Computed values

When tetragonal BaSr₂GaO (P4/mmm) is calculated with r2SCAN+rVV10, the Ba 5d contribution to N(EF) in states per eV per Ba atom is 0.55, the Sr 4d contribution to N(EF) in states per eV per Sr atom is 0.22, the Ga 4s contribution to N(EF) in states per eV per Ga atom is 0.009, the Ga 4p contribution to N(EF) in states per eV per Ga atom is 0.92 and the O 2p contribution to N(EF) in states per eV per O atom is 0.006.

We ran r2SCAN + SOC on triclinic C₇H₃Br₂NO (P1̄) and found that its valence-band spin splitting is 0.00 meV, its valence-band spin-splitting constant is 0.00 eV Å, its spin-splitting energy ΔE (CB) is 0.00 meV and its linear spin-splitting coefficient of the conduction band is 0.00 eV Å.